1st intermediate of Ge-Si cleavage by aq. OH⁻ (Ge(SiH3)(OH)F-SiH3, cluster model for SiGe), 3 further explicit waters, etchant at 1 mol/L, associative path; at this point: adduct by ωB97M-V/SMD//B3LYP-D4 => WBI(Ge–Si_leaving) 0.94, IAO net charge q(Ge) of the central atom 0.87 e, intrinsic atomic orbital (IAO) charge of the departing silicon 0.42 e
first intermediate in the aqueous oxidation of the Ge-Si bond of GeH2(OH)-SiH3 (a cluster model of SiGe) by H2O2 with HCl, 3 further explicit waters, etchant at 1 mol/L, its parts already together, multistep oxidation; at this point: with the bond whole by ωB97M-V/SMD//B3LYP-D4 => WBI(Ge–Si_leaving) 0.58, IAO net charge q(Ge) of the central atom 0.36 e, intrinsic atomic orbital (IAO) charge of the departing silicon 0.76 e